Simulation summary

According to PBE0-D3(BJ), gaseous LaCp2I has a shortest La-C bond length (center to ligand) of 2.770 Å, a longest La-C bond length, centre to ligand of 2.787 Å, a La-I bond length (central atom to ligand) of 3.041 Å, an IAO atomic charge at the La centre of 1.09 e and a Bader partial charge on the La centre of 1.89 e.

According to ωB97X-D3(BJ), gaseous La(iPrCp)3⁺ (doublet, rearranged, cation of: tris(isopropylcyclopentadienyl)lanthanum) has a shortest lanthanum–carbon distance of 2.717 Å.

According to ωB97X-D3(BJ), gaseous LaMe3⁺ (doublet, cation of: trimethyllanthanum) has a shortest La–C bond length (central atom to ligand) of 2.394 Å, a longest La–C distance from the central atom to a ligand of 2.808 Å, a θ_min(C–La–C) of 90 degrees and a ∠(C–La–C)_max of 103 degrees.

At the PBE0-D3(BJ) level, gaseous LaCp2(CF3) shows a shortest La-C bond length (center to ligand) of 2.550 Å, a longest La-C bond length, centre to ligand of 2.796 Å, an IAO atomic charge at the La centre of 1.13 e and a Bader partial charge on the La centre of 1.92 e.